Computed values

[r²SCAN] amorphous indium-gallium oxide (3:1 In:Ga), O atom (bonded to 2 In and 2 Ga; 3.68 Å from the defect) at an O vacancy holding two H (charge +2; as one H on metal and a hydroxyl; the missing O was bonded to 2 In and 2 Ga; nearest metals Ga at 1.8 Å, In at 2.4 Å, Ga at 2.4 Å, In at 2.4 Å and Ga at 3.4 Å) (remark: not checked against measurements; a learned potential made the glass; without the cell's charged background, about 0.2 eV higher per unit of positive charge; with the core hole its sign may differ): initial-state O 1s binding-energy shift (relative to its element's mean in the defect-free film) = 0.62 eV, initial-state O 1s binding-energy shift (relative to the same atom without the defect) = -0.32 eV
[HSE] interstitial H near the interface of pseudomorphic In0.5Ga0.5As on InP(001), 3.1 Å into the In0.5Ga0.5As from interface 1, bonded to 1 As at charge +1, bonded to 1 Ga at charge -1 (remark: one site in one model; one charge is only metastable; this method missed its lab check; includes rebonding): vertical level above valence band of In0.5Ga0.5As (charge 0 to +1) = 0.73 eV, relaxation energy after the vertical transition (charge 0 to +1) = 0.37 eV, mass-weighted displacement ΔQ between the charge states (+1/0) = 3.3 amu^½ Å
[RPBE//rev-vdW-DF2] dissociation of adsorbed Si2H6 into 2 adsorbed SiH3 on Mo(110) at a Cp precoverage of 2.3 nm⁻², 1.75 nm² cell (remark: the path may rise further; any barrier to entering the layer is left out; only an estimate, as no saddle converged): energy of the transition state relative to the gas-phase reactant = 0.64 eV
[DFT-LDA] ZB Al0.67Sc0.33N containing 4.17% calcium and 4.17% hafnium (cation basis), stress-free, one quasi-random Al28Sc16Hf2Ca2N48 cell (remark: not checked against measurements): energy relative to the wurtzite phase = 126.2 meV per formula unit